First-principles data

[hybrid DFT (HSE06)] Ca3Pt4Zn7 [P-1], Cd substituting for Ca (18-fold site), 1 in 6: substitution energy = 1.62 eV
[vdW-DF-cx] spinel Co₂LiO₄, neutral Li-on-Co antisite defect (Li_Co), 28-atom host supercell: N(E) within ~0.4 eV of EF = 0.691 states/eV per atom, spin polarization near the Fermi level = -51.61 %, total spin magnetic moment of the cell = 5.343 μ_B, largest on-site spin moment = 0.612 μ_B
[hybrid DFT (HSE06)] Zr₃La₄O₁₂ [R3̄], N at the O position (N_O) (4-fold site), site fraction 1/24 (remark: doubtful: it includes the strain energy of another functional's geometry): substitution energy = 5.61 eV
[DFT (r2SCAN)] IrSn2 [Fm-3m], Mg substituting for Sn, 1 in 16: N(E) within ~0.4 eV of EF = 0.445 states/eV per atom
[DFT (PBEsol)] Sn₂AlNb₅ [I4/mcm], (101) face, 11.6 Å thin film: work function Φ = 4.18 eV
[DD-r²SCANH] InScLa₂O₆ [P2₁/c], Pb at the In position (Pb_In), site fraction 1/4 (remark: doubtful: a hybrid seldom loses a moment, so this one has probably kept a false state from its start): calculated largest energy gap near the Fermi level = 2.898 eV, calculated electronic gap between occupied and empty levels = 0.000 eV, total spin magnetic moment of the cell = 0.000 μ_B, largest on-site spin moment = 0.000 μ_B
[DFT (PBEsol)] Si₇C₃Ge₄ [P1]: N(E) within ~0.4 eV of EF = 0.108 states/eV per atom
[DFT (r2SCAN)] Ru2B3 [P63/mmc], Pd substituting for Ru, 3.57% Pd: a-axis lattice constant = 2.916 Å, unit cell dimension c = 12.75 Å, mean dopant–neighbour distance over the 7 closest atoms = 2.233 Å, lattice volume change on a per-atom basis = 0.389 %
[DFT (r2SCAN)] Sc3Ag2Ga4 [C2/m], (001) surface, 7.3 Å film: surface energy σ = 1.17 J m⁻²
[hybrid DFT (HSE06)] InSb-IV [Cmcm], Ru at the In position (Ru_In) (site 1 of 2), site fraction 1/12: N(E) within ~0.4 eV of EF = 0.370 states/eV per atom
[r²SCAN+D3(BJ)] Ca₂SF₂ [P3̄m1], (112̄0) face, 9.7 Å thin film: E_vac − E_VBM = 4.77 eV
[WC] AgRh₂Zr₂ [P4/mbm]: calculated band gap = 0.00 eV
[DFT (r2SCAN)] GeTiTe₃, neutral Te-on-Ti antisite defect (Te_Ti) in a sheet, 30-atom host supercell: N(E) within ~0.4 eV of EF = 0.299 states/eV per atom, spin polarization near the Fermi level = 83.93 %, total spin magnetic moment of the cell = 6 μ_B, largest on-site spin moment = 1.152 μ_B
[DFT (r2SCAN)] ScCuAgAl3 [P63/mmc] (remark: doubtful: the cell and its end members may not have kept one structure): ΔH_mix relative to ScCu₂Al₃ (P6/mmm) and ScAg₂Al₃ (P6/mmm) = 23.12 meV per atom
[mTASK] HgZn3Se4 [Pmn21], Cd substituting for Zn (site 2 of 2), 16.7% Cd: calculated largest energy gap near the Fermi level = 1.855 eV, calculated electronic gap between occupied and empty levels = 1.855 eV
[HSEsol] GaAg₃Pd₄ [I4/mmm]: N(E) within ~0.2 eV of EF = 0.210 states/eV per atom
[DFT-LDA] ZrSHBr, neutral Br vacancy (V_Br) in a sheet, vs. pure elements, 48 atoms/cell (remark: doubtful: it includes the strain energy of another functional's geometry): defect formation enthalpy ΔHf = 3.73 eV
[r²SCAN+rVV10] NiCuTi₆ [P4/mmm]: average volume per atom = 15.3 Å³/atom
[M11-L] Al₂TiSr₃O₉ [P3̄m1], neutral Sr vacancy (V_Sr) (site 1 of 2), 45-atom host supercell: N(E) within ~0.4 eV of EF = 0.665 states/eV per atom
[GW (G0W0 from PBE)] Zn4STeSe2 [Pm]: photon energy at which the absorption coefficient reaches 10 μm⁻¹ = 3.572 eV, R at 589 nm = 22.47 %, refractive index n (λ = 589 nm) = 2.803, 589 nm extinction coefficient = 0.027, refractive index n (λ = 193 nm) = 2.924, 193 nm extinction coefficient = 2.658
[hybrid DFT (HSE06)] Sr3PbTe4 [P4/mmm], (110) surface, 9.8 Å film: average nearest-neighbor distance = 3.262 Å, extent of the slab's atomic coordinates along the surface normal = 6.785 Å, minimum atomic pair distance r_min = 3.110 Å
[hybrid DFT (HSE06)] Rh₆WMg [P4/mmm], neutral Rh vacancy (V_Rh) (site 1 of 2), 32-atom host supercell: N(E) within ~0.4 eV of EF = 0.555 states/eV per atom
[MACE-MPA-0 (machine-learned potential)] Al₄TaTi₃ [C2/m], neutral Ti-on-Al antisite defect (Ti_Al) (site 2 of 2), vs. pure elements, 32 atoms/cell: defect formation enthalpy ΔHf = 0.85 eV
[r²SCAN+SOC] AuV₅ [Cmmm], Pd at the Au position (Pd_Au), site fraction 1/4: substitution energy = -0.17 eV
[HISS] YPt2Al3 [P6/mmm], Ni substituting for Al, 1 in 18: N(E) within ~0.4 eV of EF = 0.308 states/eV per atom
[hybrid DFT (HSE06)] TiNbMnRu [P4mm], (110) surface, 19.3 Å film: N(E) within ~0.2 eV of EF = 0.306 states/eV per atom
[DFT (r2SCAN)] Fe₃MnSi₄ [R3], Co at the Fe position (Co_Fe), site fraction 1/12: N(E) within ~0.4 eV of EF = 0.513 states/eV per atom, spin polarization near the Fermi level = -53.07 %, total spin magnetic moment of the cell = 19.52 μ_B, largest on-site spin moment = 2.387 μ_B
[r²SCAN+D3(BJ)+SOC] InIr₂Hf [I4/mmm]: calculated band gap = 0.00 eV
[DFT (r2SCAN)] Al₂CuAsSe₂ [I4̄m2]: a-axis lattice constant = 3.954 Å, unit cell dimension c = 16.91 Å
[DFT-LDA] TiSTe [R-3m] (remark: doubtful: it includes the strain energy of another functional's geometry): formation enthalpy = -1.09 eV/atom
[DFT (r2SCAN)] Fe₂Cu₂Ba₃O₅Se₂ [I4/mmm] (remark: not the ground state): N(E) within ~0.4 eV of EF = 0.286 states/eV per atom, spin polarization near the Fermi level = -47.59 %, largest on-site spin moment = 3.845 μ_B
[HISS] Li3SbNi2O6 [C2/m]: net magnetization = 0.33 Bohr magnetons per atom